Simulation summary

[MS0] ScAuPd4 in #216: N(E) within ~0.2 eV of E_F = 0.522 states/eV per atom